Within AM05, YSc5Se3S3 (Cm) (remark: doubtful: it includes the strain energy of another functional's geometry) is found to have an energy of mixing from Sc2SeS and Y2SeS in the R3m structure of 17.68 meV/atom.